Compound & Space group & Theory & Result \\
\hline
trigonal Mg$_{2}$B & No. 164 & GGA-PBEsol & G 41 GPa; Young's modulus (Y) 101 GPa \\
rhombohedral MgSb$_{2}$Te$_{4}$ & No. 166 & HSE06, on the structure from r2SCAN+rVV10 & ε$_{∞}$ (HSE06) 19.05 \\
hexagonal BaSnGe$_{3}$O$_{9}$ & No. 188 & HSE06 hybrid DFT & calculated energy gap 4.9 eV \\
tetragonal SrPd$_{4}$Sb$_{2}$ & No. 140 & r2SCAN+rVV10 & total magnetic moment per atom 0.0 μB/atom \\
double perovskite Ba$_{2}$MnMoO$_{6}$ & No. 225 & r2SCAN+U & lowest optic-mode frequency ω$_{opt}$,min 89 1/cm \\
Sc2NaS3 & P6_3/mmc & r2SCAN meta-GGA & mass density 2.99 g/cm^3; signed distance to the hull of all other phases (positive above) 15 meV per atom; cohesive energy 5.04 eV atom⁻¹; electronic density of states at the Fermi level N(E$_{F}$) 0.28 per eV per atom \\
orthorhombic Ta$_{4}$Ir$_{5}$ & No. 71 & r2SCAN meta-GGA & volume 16 Å³/atom \\
orthorhombic Au$_{3}$In$_{2}$Ga & No. 63 & r2SCAN meta-GGA & bulk modulus 89 GPa \\
orthorhombic MgPd$_{6}$Ga(010) & No. 65 & r2SCAN meta-GGA & surface formation energy 1.5 J m-2 \\
Ag2MnSiSe4 & Pmn21 & HSE06 hybrid DFT & calculated minimum vertical gap between the valence and conduction bands 1.98 eV \\
monoclinic PbY$_{2}$Te$_{4}$ & No. 10 & r2SCAN+rVV10 & formation energy per atom -1.3 eV atom⁻¹ \\
orthorhombic CoGe$_{2}$ & No. 64 & GGA-PBEsol & formation energy per atom -0.2 eV atom⁻¹ \\